* trigonal Mg2BaP2 (P-3m1): r2SCAN+rVV10 D_calc 3.31 g/cc, energy relative to the most stable decomposition products -120 meV atom⁻¹, atomization energy per atom 3.73 eV/atom
* orthorhombic AlInZnO4 (Cmcm): r2SCAN D_calc 5.59 g/cc, energy relative to the most stable decomposition products 92 meV atom⁻¹, atomization energy per atom 4.94 eV/atom
* monoclinic MoTmO4Cl (C2/m): r2SCAN D_calc 5.20 g/cc, energy relative to the most stable decomposition products -26 meV atom⁻¹
* Y2ZrN3 (Immm): r2SCAN D_calc 6.33 g/cc, energy relative to the most stable decomposition products 14 meV atom⁻¹, atomization energy per atom 6.68 eV/atom, density of states at the Fermi energy 0.19 per eV per atom
* orthorhombic AlDy3S6 (Cmc21): HSE06+D3 D_calc 5.42 g/cc, energy relative to the most stable decomposition products 24 meV atom⁻¹
* tetragonal Ba2Sb (I4/mmm): r2SCAN+rVV10 D_calc 5.15 g/cc, atomization energy per atom 3.52 eV/atom, density of states at the Fermi energy 0.448 per eV per atom; vs expt.: density 5.23 g/cm³ (La2Sb type, X-ray diffraction)
* TbAlH6 (R-3): r2SCAN D_calc 4.76 g/cc, energy relative to the most stable decomposition products 29 meV atom⁻¹
* YAlO3 (Pnma): r2SCAN D_calc 5.35 g/cc, energy relative to the most stable decomposition products -1 meV atom⁻¹, atomization energy per atom 6.88 eV/atom; vs expt.: density 5.35 g/cm³ (orthorhombic, single crystal, undoped)
* GaSn2Sb (I-42d): r2SCAN+rVV10 D_calc 5.59 g/cc, energy relative to the most stable decomposition products 82 meV atom⁻¹, atomization energy per atom 3.21 eV/atom, density of states at the Fermi energy 0.01 per eV per atom
* sulvanite copper niobium selenide: r2SCAN+rVV10 D_calc 5.63 g/cc, energy relative to the most stable decomposition products -74 meV atom⁻¹, atomization energy per atom 4.31 eV/atom
* tetragonal Ag2BaAs2 (I4/mmm): r2SCAN D_calc 7.09 g/cc, energy relative to the most stable decomposition products 17 meV atom⁻¹, atomization energy per atom 3.28 eV/atom, density of states at the Fermi energy 0.31 per eV per atom
* tetragonal titanium orthosilicate (I41/amd): r2SCAN D_calc 4.00 g/cc, energy relative to the most stable decomposition products 120 meV atom⁻¹, atomization energy per atom 6.51 eV/atom
* alpha-Ga4GeO8: r2SCAN D_calc 5.65 g/cc, energy relative to the most stable decomposition products 1 meV atom⁻¹, atomization energy per atom 4.94 eV/atom
* monoclinic Sc4GeSe3 (C2/m): r2SCAN D_calc 4.93 g/cc, energy relative to the most stable decomposition products 0 meV atom⁻¹, atomization energy per atom 5.11 eV/atom, density of states at the Fermi energy 0.41 per eV per atom
* orthorhombic SiNCl (Pca21): r2SCAN D_calc 2.37 g/cc, energy relative to the most stable decomposition products -19 meV atom⁻¹, atomization energy per atom 4.95 eV/atom
* ZrTi3N (Pm-3m): r2SCAN D_calc 5.43 g/cc, energy relative to the most stable decomposition products 137 meV atom⁻¹, atomization energy per atom 5.66 eV/atom, density of states at the Fermi energy 0.85 per eV per atom